Computed values

YMg(100) [Pm-3m] contact on ScF3(100) [Pm-3m] by r2SCAN+rVV10 with HSE06 band edges (remark: this method failed a lab check: a barrier's change between two metals on one substrate) -> φ_Bn 0.93 eV, φ_Bp 7.86 eV